{"compound": "Be1 Rh2 Ti1", "space_group": "Fm-3m", "method": "DFT (r2SCAN)", "rms Fermi velocity [10⁵ m/s]": 5.52, "a-axis plasma energy ħω_p [eV]": 2.21, "b-axis plasma frequency [eV]": 2.21, "c-axis plasma frequency [eV]": 2.21}
{"compound": "Be8Sn7GeAs12P4", "space_group": "P1", "system": "(210) surface", "method": "DFT (r2SCAN)", "surface energy [J m⁻²]": 0.87}
{"compound": "Fe3Co", "space_group": "P4/mmm", "method": "DFT (r2SCAN)", "largest site-resolved magnetic moment [Bohr magnetons]": 2.87, "magnetization [T]": 2.49, "Fermi-level spin polarization magnitude [%]": 17, "FM stabilisation energy against the most favourable competing order [meV per magnetic atom]": 220, "measured": "Fe3Co (phase not stated): saturation magnetisation 2.504 T (298 K)"}
{"compound": "B2 WMo", "space_group": "Pm-3m", "system": "(100) surface, slab: large", "method": "DFT (r2SCAN)", "r2SCAN-calculated adsorption energy E_ads for H2O [eV]": -0.89, "r2SCAN adsorption energy difference (H2O minus NH3) [eV]": 0.225}
{"compound": "Ag2 K1", "space_group": "P63/mmc", "system": "compare: elements", "method": "DFT-LDA", "V_LDA [Å³/atom]": 21.79, "LDA-calculated formation enthalpy ΔHf at 0 K [eV per atom]": 0.022}
{"compound": "Bi14Mo5O36", "space_group": "C2", "system": "interstitial Ga", "method": "r²SCAN, against HSE06's band edges", "depth of the deepest CTL from the closest band edge [eV]": 1.14}
{"compound": "F8 In2 Zn3", "space_group": "R-3m", "method": "r²SCAN+U, scaled to measurement", "r²SCAN+U emission energy Eem of Mn²⁺ [eV]": 2.00}
{"compound": "Cu2 Se3 Si1 Te1 Zn1", "space_group": "P1", "method": "DFT (r2SCAN)", "computed band-gap energy [eV]": 1.02}
{"compound": "Pd2 Se3", "space_group": "Cmcm", "method": "r²SCAN+rVV10", "G [GPa]": 15, "Young's modulus [GPa]": 40}
{"compound": "Sc3SbS", "space_group": "Pnma", "method": "r²SCAN+rVV10", "enthalpy of formation [eV per atom]": -1.39}
{"compound": "N2 Th1 Y1", "space_group": "P4/mmm", "system": "neutral N vacancy (V_N)", "method": "DFT (r2SCAN)", "net magnetic moment of the vacancy supercell relative to the pristine supercell [Bohr magnetons]": 0.00}
{"compound": "Bi2Si3O9", "space_group": "P63/m", "method": "r²SCAN (on a learned potential's structures, which DFT didn't relax again where its forces were small, with any size correction from that potential's own relaxations)", "remark": "here with no correction for the supercell's size", "interstitial Cu migration barrier along the lowest-energy path [eV]": 0.709}
{"compound": "Bi2(SeO3)3 (bismuth selenite)", "space_group": "P21/c", "system": "substitutional Ge on the Bi site (Ge_Bi)", "method": "the study of a defect (r²SCAN, against HSE06's band edges)", "defect formation energy E_f (EF at midgap, most favorable chemical potentials) [eV]": 2.18}
{"compound": "Nb1 O1 Zr3", "space_group": "Pm-3m", "method": "DFT (r2SCAN)", "computed band-gap energy [eV]": 0.00}
{"compound": "Al1 Sb3 Si1 Zn1", "space_group": "Cm", "method": "the study of doping limits (r²SCAN+rVV10, against HSE06's band edges)", "CBM energy minus n-type Fermi-level pinning energy [eV]": 0.43, "p-type Fermi-level pinning energy above the valence-band maximum [eV]": -0.29}
{"compound": "Co2 Mn1 Se4", "space_group": "C2/m", "method": "r²SCAN+rVV10", "mean atomic volume [Å³/atom]": 17.8}
{"compound": "Cu1 Si2 Y1 (110) surface", "space_group": "Cmcm", "method": "DFT (r2SCAN)", "surface energy [J m⁻²]": 1.27}
{"compound": "Ag1 Se3 Sr1 Y1", "space_group": "Cmcm", "system": "elements: metals", "method": "DFT (r2SCAN)", "lowest energy change on exchanging the positions of two dissimilar atoms [eV]": 1.16}
{"compound": "rocksalt strontia (100) surface", "space_group": "Fm-3m", "method": "r²SCAN+rVV10", "CBM depth below vacuum (semi-local functional) [eV]": 0.24, "depth of the valence band maximum below the vacuum level in semilocal DFT [eV]": 3.99, "measured": "SrO (Fm-3m): electron affinity 1 eV"}
{"compound": "ilmenite-type magnesium metastannate", "method": "derived from HSE06, and from the study of self-trapping (r²SCAN, with the carrier's self-interaction removed), with any spin-orbit correction", "computed Eg (incl. any SOC shift) − STH level depth [eV]": 2.70}
{"compound": "Cu6 S8 Sn1 W1 (001) surface", "space_group": "P-4m2", "method": "DFT (r2SCAN)", "surface energy [J m⁻²]": 0.39}
{"compound": "Ga3 N20 O56 Pd1 (20-1) surface", "space_group": "C2", "method": "r²SCAN+rVV10", "surface energy [J m⁻²]": 0.19}
{"compound": "Ca8 Cr7 F40 Sb1", "space_group": "P-1", "method": "r²SCANh", "r2SCANh band gap [eV]": 3.81}
{"compound": "Y3Zr2N4", "space_group": "C2/m", "system": "(31-2) surface", "method": "DFT (r2SCAN)", "surface energy [J m⁻²]": 1.26}
{"compound": "Bi2 Li4 O5 (12-1) surface", "space_group": "P-1", "method": "the study of adsorption in HSE06 (starting from r²SCAN's structures)", "hybrid-DFT (HSE06) adsorption energy for *H [eV]": 0.50}
{"compound": "La1 Ni1 Si2 (110) surface", "space_group": "Cmcm", "system": "spin-unpolarized", "method": "DFT (r2SCAN)", "electron work function [eV]": 2.74}
{"compound": "Nb6 Sn6 Tb1 (0001) surface", "space_group": "P6/mmm", "method": "RPBE", "Ead of H using RPBE [eV]": -0.91, "E_ads of OH (RPBE) [eV]": -1.478, "relative adsorption energy Ead(H) − Ead(OH) at the RPBE level [eV]": 0.57}
{"compound": "Pt1 Sn1 Te1", "space_group": "P213", "method": "r²SCAN+rVV10", "ρ [g/cc]": 10.60, "energy relative to competing phases [meV/atom]": 9, "atomization energy per atom [eV per atom]": 4.60}
{"compound": "Mg2 S8 Sc3 Ti1", "space_group": "R-3m", "method": "DFT (r2SCAN)", "G [GPa]": 28, "Young's modulus [GPa]": 76}
{"compound": "Al2 Ge1 Mg1 N4", "space_group": "I-42m", "method": "HSE06 (on a learned potential's structures, which DFT didn't relax again where its forces were small, with any size correction from that potential's own relaxations, and in HSE06's lattice)", "HSE06 migration barrier of interstitial Cu along the lowest-energy path [eV]": 1.195}
{"compound": "Cu3 Y2", "space_group": "Cmcm", "method": "DFT (r2SCAN)", "ρ [g/cc]": 6.24, "energy relative to competing phases [meV/atom]": 16, "atomization energy per atom [eV per atom]": 4.21, "density of states at the Fermi level [per eV per atom]": 0.60}
{"compound": "Ni9 O10 (120) surface", "space_group": "P-1", "method": "r²SCAN+U+rVV10", "surface energy [J m⁻²]": 1.38}